Calculated properties

amorphous Si44N62H26 (a model of SiN:H at 20 at.% H concentration), one He atom, static structure, most stable location in one simulation box, center-to-nearest-atom distance in undisturbed glass: 2.69 Å, shortest contact: He···H 2.69 Å by r²SCAN+rVV10 (remark: the glass is a bond-switching model) -> Bader effective charge of helium -0.01 e, max. glass-atom displacement 0.00 Å, strain energy of the glass network 0.00 eV
zinc blende GaN doped with 41.7% Er on the cation sites, unstressed, disorder represented by a single Ga28Er20N48 quasirandom cell by LDA (remark: not checked against measurements) -> energy above the wurtzite phase 74.5 meV per formula unit
gas-phase reaction GaMe2(OiPr) + NH3 → GaMe2(NH2) + iPrOH by r²SCAN-D4//PBE0-D3(BJ) (remark: not checked against measurements) -> heat of reaction at 298 K (ΔH, negative if exothermic) 25.4 kJ/mol
zincblende BP in F-43m, no. 216, B-site Co, 1 × 10²⁰ cm⁻³ defects in the +1 charge state, 1 unpaired electron each, excluding scattering by free carriers by r²SCAN + T-matrix and Boltzmann transport (remark: this method missed its lab check on dopants that give free carriers; leaves out scattering by the defect's spin or reorientation; rough, as its spin state depends on the k-points) -> average phonon-defect relaxation rate 1/τ at 1.5 THz, mass mismatch only 0.090 ns⁻¹, average phonon-defect relaxation rate 1/τ at 2 THz, mass mismatch only 0.31 ns⁻¹, average phonon-defect relaxation rate 1/τ at 3 THz, mass mismatch only 2.1 ns⁻¹, average phonon-defect relaxation rate 1/τ at 4 THz, mass mismatch only 11 ns⁻¹, average phonon-defect relaxation rate 1/τ at 6 THz, mass mismatch only 190 ns⁻¹, average phonon-defect relaxation rate 1/τ at 8 THz, mass mismatch only 85 ns⁻¹
bare β-Ga2O3(010), surface Ga atom (bonded to 3 O, and to Cl of the adsorbate; 0.1 Å below the adsorbate-free surface's top heavy atom; one of 2 alike) beside the adsorbed product of the step MoO2Cl2 → MoO2Cl* + Cl*, coverage 0.73 per nm² by r²SCAN ΔSCF on r²SCAN+rVV10 geometries (remark: its lab check passed, but had no case like this; the surface is metastable, as it has a lower form; the product may have lower forms) -> Ga 2p3/2 binding energy shift relative to the substrate peak 0.66 eV, initial-state part of BE(Ga 2p3/2) − BE(substrate Ga 2p3/2) 0.77 eV, Ga 2p3/2 final-state shift vs. the substrate line -0.11 eV
Mo in Im-3m, no. 229, (533)-oriented surface, vicinal to (211), no surface reconstruction by RPBE on rescaled PBEsol geometries (remark: not checked against measurements) -> vacuum work function 3.86 eV; vs expt.: Mo (bcc, Im-3m): work function = 4.3 eV (polycrystal)
amorphous Ta2O5 surface with 4.7 OH groups per nm² after bis(ethylcyclopentadienyl)ruthenium reacts with O-H* to form O-Ru(EtCp)* and release ethylcyclopentadiene, reaction Ru(EtCp)* + H2 → RuH* + EtCpH, 1.27 nm² slab cell, gas phase at 10 Pa by transition-state theory on r²SCAN+rVV10 (remark: not checked against measurements; a lower path may exist; one patch of a glass that a learned potential made; the adsorbed molecule has a nearly broken bond; the saddle covers only part of the step; the slab has a lower form; with estimated vibrations) -> log10(ν / s⁻¹) of the reaction out of the adsorbed state at 250 °C 13.0, log10 of the surface reaction rate constant relative to the adsorbed state, k in s⁻¹, T = 250 °C -0.3
hydrogen-terminated silicon (110) with one Si-H bond per top-layer atom, etch step (*Si)(*SiH)2SiH + H2O(g) → (*SiH)2SiH(OH) + *SiH (H2O breaking the Si-Si back bond), simulation cell of 1.25 nm² by r²SCAN+rVV10 -> Si-O distance at the transition state (a bond that the reaction forms) 1.86 Å, Si-H distance at the transition state (a bond that the reaction forms) 2.22 Å, oxygen–hydrogen separation in the transition state for the bond that breaks 1.01 Å, TS bond distance of the Si–Si bond cleaved in the reaction 3.12 Å